Simulation summary

* tetragonal Mn3Ta5 (space group P4/mmm): DFT-r2SCAN magnetic moment 0.00 μB/atom
* rock-salt CY: DFT-r2SCAN formation energy -0.08 eV/atom
* monoclinic Bi11O48Sc12Ta (space group C2): r2SCANh formation energy -2.24 eV/atom
* monoclinic Ag2HgPbS3Se (space group Cm): r2SCAN+rVV10 magnetic moment 0.00 μB/atom